Computed values

At the DFT (r2SCAN) level, niobium incorporated on the tungsten sublattice in orthorhombic K3HWOS4 (Pmn2_1) (1 out of 4) shows a cell spin magnetic moment of 1 Bohr magnetons and a maximum spin magnetic moment on a single atom of 0.224 Bohr magnetons.
At the DFT-LDA level, tetragonal HfNi2Si2 (P4/nmm) shows a N(E) within ~0.2 eV of EF of 0.438 states/eV per atom.
At the rVV10 level, a neutral Se vacancy in Nb2Pt3S8Se2 (P-3m1) (45-atom cell) (remark: doubtful: the cells may differ in a second way, such as a distortion that only some of them made, so their differences needn't come from the stated change) shows a N(E) within ~0.4 eV of EF of 0.352 states/eV per atom.
At the BEEF-vdW level, cubic Mg6Si2N (111) (Fm-3m) (slab thickness = 4.9 Å) (remark: doubtful) shows a N(E) within ~0.2 eV of EF of 0.390 states/eV per atom.
At the DFT (r2SCAN) level, a neutral N vacancy in LiTiNO (Pmmn) (32-atom cell, from the pure elements) (remark: doubtful: it includes the strain energy of another functional's geometry) shows a ΔEf of 3.1 eV.
According to DFT (r2SCAN), Ti13Co2 (P-1) has a lattice parameter a of 5.424 Å, a unit-cell edge length b of 6.890 Å and a lattice constant c of 7.509 Å.
At the MACE-MPA-0 (machine-learned potential) level, rhombohedral La8CoPd3 (R-3m) (remark: doubtful: it relaxed to a cell whose proportions differ from the given one's by over 8%) shows an elastic tensor component C44 of 15.71 GPa, a frequency of the highest optical mode at Γ in the computed cell of 133.6 cm-1, a Poisson's ratio (Voigt–Reuss–Hill average) of 0.340, a longitudinal acoustic velocity (polycrystalline average) of 2.652 km/s, a polycrystalline transverse sound velocity of 1.306 km/s and a Debye temperature from elastic constants of 136.4 K.
According to DFT (r2SCAN), orthorhombic Ag12InAu3 (Fmm2) has a mean Au–neighbor distance (12 nearest neighbors) of 2.914 Å.
At the DFT (PBEsol) level, a thin film exposing the (001) face of LaSn (~13 Å thick, outermost La replaced by Eu) shows a ⟨dNN⟩ of 3.116 Å, a thickness t measured between outermost atomic centres of 11.21 Å and a nearest-neighbour separation between a substitutional atom and the host film of 3.334 Å.
According to DFT (PBEsol), BaNi3 (P63/mmc) has a N(E) within ~0.4 eV of EF of 1.170 states/eV per atom.
At the mBEEF level, monoclinic Zn2SiF8 (001) (C2/m) (slab thickness = 8.5 Å) shows a calculated minimum vertical band gap of 5.678 eV.
According to optB86b-vdW, In3Bi2SbS6 (Cm) (remark: doubtful: it includes the strain energy of another functional's geometry) has an energy relative to the composition-weighted average of InBiS2 and InSbS2 in their R3m forms of 2.882 meV atom⁻¹.
According to hybrid DFT (HSE06), a neutral molybdenum interstitial in tetragonal SrMo2Si2C (P4/mmm) (24-atom supercell) has a N(E) within ~0.4 eV of EF of 0.314 states/eV per atom.
At the DFT (PBEsol) level, the (11-20) surface of RuNi (P3m1) (5.2 Å film) shows a surface formation energy of 3.1 J m⁻².
According to rev-vdW-DF2, a neutral N interstitial in TaW2 (I4/mmm) (27-atom cell) has a N(E) within ~0.4 eV of EF of 0.378 states/eV per atom.
At the DFT (r2SCAN) level, magnesium incorporated on the scandium sublattice in hexagonal ScTiNi (P-62m) (1 out of 9) shows a lattice parameter a of 6.311 Å, a lattice constant c of 4.346 Å, an average distance from the dopant site to its 15 nearest neighbors of 3.055 Å and a per-atom volume change ΔV/V0 of -0.642 %.